First-principles data

With r2SCAN, we obtain for CsCdScO₃ [Cmcm, #63] a number of 5p electrons per cesium atom in filled states of 5.9, a barycentre of the filled part of the Cs 5p band referenced to the valence band edge E_v of -7.01 eV, a number of 4d electrons per cadmium atom in filled states of 10, a barycentre of the filled part of the Cd 4d band referenced to the valence band edge E_v of -6.59 eV, a number of 3d electrons per scandium atom in filled states of 1.3 and a barycentre of the filled part of the Sc 3d band referenced to the valence band edge E_v of -1.93 eV. Calculations on Cs₃Cd₂F₇ [I4/mmm, #139] with r2SCAN shifted to the HSE06 gap yield a direct absorption onset at α = 1 μm⁻¹ of 6.92 eV, a computed energy difference ΔE (absorption onset minus band gap) of 1.13 eV, a direct absorption onset at α = 10 μm⁻¹ of 7.52 eV, a direct absorption coefficient at 589 nm of 0.00 per μm and an ideal PCE at 0.5 μm absorber thickness (direct transitions only) of 0.0 %.